First-principles data

| Crystal | Symmetry | System | Method | Remark | Result |
|---|---|---|---|---|---|
| wurtzite gallium(III) nitride | P63mc | Li replacing Ga, defect charge -1, electron spin 1/2, point symmetry close to C_3v | PBEsol on HSE06 geometries | - | summed spin population Σρ(Ga) 0.00 electrons; summed spin population Σρ(Li) 0.01 electrons; summed spin population Σρ(N) 0.98 electrons |
| InGaZnO4 | P2/m | Sn on In's site next to Zn on Ga's site, Ga and Zn ordered in rows, charge +1, spin 1/2, on the In site with 6 O at a mean 2.19 Å, about Cs symmetry | PBEsol on HSE06 geometries | not a gapped ground state in this method | summed spin population Σρ(Ga) -0.01 electrons; summed spin population Σρ(In) 0.00 electrons; summed spin population Σρ(O) 0.90 electrons; summed spin population Σρ(Sn) 0.00 electrons; summed spin population Σρ(Zn) 0.11 electrons |